Computed values

Formula & Space group & Theory & Remark & Energy of mixing from LuAlO3 and InAlO3 in the R3c structure [meV/atom] \\
\hline
lutetium indium aluminum oxide LuInAl2O6 & R3, No. 146 & BLYP+D3 & doubtful: it includes the strain energy of another functional's geometry & 0.669 \\